DFT results

1. an extra W atom in amorphous SiO2, charge 0, mean over cells: r²SCAN (remark: a learned potential made the glass) Bader charge of W (at the transition state of migration) 0.95 e, net spin moment (at the transition state of migration) 1.5 μB, distance from W to its nearest atom (at the transition state of migration) 1.90 Å, strain energy of the glass (at the transition state of migration) 8.43 eV
2. adsorbate-free W (110) facet, surface W atom (bonded to 10 W, and to C of the adsorbate; 0.1 Å above the adsorbate-free surface's top heavy atom; one of 3 alike) beside the adsorbed product of the step Co(C5H5)(CO)* → Co(C5H5)* + CO* (earlier: CoCp(CO)2 dissociates at its bond to CO), coverage 0.88 per nm²: r2SCAN on r2SCAN+rVV10 geometries (remark: the product may have lower forms) Bader charge of W (ground state) 0.31 e, Bader charge of W (with the core hole, counting its charge) -0.28 e, range of the initial-state W 4f7/2 shifts over the like atoms (highest less lowest) 0.21 eV
3. extra W atom in organosilicate glass (SiCOH) with one methyl group to three Si, charge +1, mean over cells: r²SCAN (remark: the glass is a bond-switching model; charge or spin leaves the guest in some cells; an electronic state is unsure; a saddle is unconfirmed) Bader charge of W (at the transition state of migration) 1.33 e, net spin moment (at the transition state of migration) 3.7 μB, distance from W to its nearest atom (at the transition state of migration) 1.69 Å, strain energy of the glass (at the transition state of migration) 6.21 eV
4. interstitial W solute atom in hydrogenated amorphous silicon carbonitride SiCN:H (39% H), charge 0, mean over cells: r²SCAN (remark: the glass is a bond-switching model) Bader charge of W (at the start of migration) 1.48 e, net spin moment (at the start of migration) 0.0 μB, distance from W to its nearest atom (at the start of migration) 1.70 Å, strain energy of the glass (at the start of migration) 10.35 eV